Simulation summary

thermal ALD of MoSi2 films on a (10-11)-oriented, Si-terminated hexagonal MoSi2 substrate by successive exposures to Mo(CO)6 and SiH3N(CH3)2, doses: 10 Pa for 2 s then 100 Pa for 10 s, with 5 s purges; a mean-field microkinetic model on RPBE//rev-vdW-DF2 (worse than guessing on published processes) (remark: this model missed its lab check; the model has no sink for the precursor's carbon, so any that stays limits growth; saturation is unsure, as dense layers rebuild the surface; no growth of MoSi2; that may be false, as this functional puts deposition too far uphill); net Mo loading per cycle at T = 100 °C 0.00 atoms/nm²; net Si loading per cycle at T = 100 °C 0.00 atoms/nm²; net Mo loading per cycle at T = 200 °C 0.00 atoms/nm²; net Si loading per cycle at T = 200 °C 0.00 atoms/nm²; net Mo loading per cycle at T = 300 °C 0.00 atoms/nm²; net Si loading per cycle at T = 300 °C 0.00 atoms/nm²
Mo5Si3 thermal ALD (substrate: Si-terminated Mo5Si3(110), first pulse: Mo(N(CH3)2)4, second pulse: SiH4), doses: 10 Pa for 2 s then 100 Pa for 10 s, with 5 s purges; a mean-field microkinetic model on RPBE//rev-vdW-DF2 (worse than guessing on published processes) (remark: this model missed its lab check; growth from the precursor alone may be false; the model has no sink for the precursor's carbon, so any that stays limits growth; saturation is unsure, as dense layers rebuild the surface; no growth of Mo5Si3; that may be false, as this functional puts deposition too far uphill); net Mo loading per cycle at T = 100 °C 0.00 atoms/nm²; net Si loading per cycle at T = 100 °C 0.00 atoms/nm²; net Mo loading per cycle at T = 200 °C 0.00 atoms/nm²; net Si loading per cycle at T = 200 °C 0.00 atoms/nm²; net Mo loading per cycle at T = 300 °C 0.00 atoms/nm²; net Si loading per cycle at T = 300 °C 0.00 atoms/nm²
thermal ALD of Mo on Mo(110) from MoH2(EtCp)2, then N2O, doses: 10 Pa for 2 s then 100 Pa for 10 s, with 5 s purges; a mean-field microkinetic model on RPBE//rev-vdW-DF2 (worse than guessing on published processes) (remark: this model missed its lab check; the precursor already loosens a ligand as it lands; the model has no sink for the precursor's carbon, so any that stays limits growth; saturation is unsure, as dense layers rebuild the surface; no growth of Mo, with solid Mo4O11 favoured; that may be false, as this functional puts deposition too far uphill; the precursor alone deposits more if its residues can form a compound); net Mo loading per cycle at T = 300 °C 0.00 atoms/nm²
thermal ALD of Mo2N on Mo/N-terminated β-Mo2N(001) from MoH2Cp2, then (CH3)3CNH2, doses: 10 Pa for 2 s then 100 Pa for 10 s, with 5 s purges; a mean-field microkinetic model on r²SCAN+rVV10//rev-vdW-DF2 (worse than guessing on published processes) (remark: this model missed its lab check; the model lacks some of a nitride's states, so a lack of growth may be false; the precursor already loosens a ligand as it lands; the model has no sink for the precursor's carbon, so any that stays limits growth; no growth of Mo2N, with solid C favoured; that may be false, as this functional puts deposition too far uphill); net Mo loading per cycle at T = 400 °C 0.00 atoms/nm²; net N loading per cycle at T = 400 °C 0.00 atoms/nm²
Mo3Si-on-Mo3Si(110) thermal ALD (Si-terminated starting surface, Mo(CO)6 pulse then SiH3CH3 pulse), doses: 10 Pa for 2 s then 100 Pa for 10 s, with 5 s purges; a mean-field microkinetic model on RPBE//rev-vdW-DF2 (worse than guessing on published processes) (remark: this model missed its lab check; growth from the precursor alone may be false; the model has no sink for the precursor's carbon, so any that stays limits growth; saturation is unsure, as dense layers rebuild the surface; no growth of Mo3Si, with solid C favoured; that may be false, as this functional puts deposition too far uphill); net Mo loading per cycle at T = 200 °C 0.00 atoms/nm²; net Si loading per cycle at T = 200 °C 0.00 atoms/nm²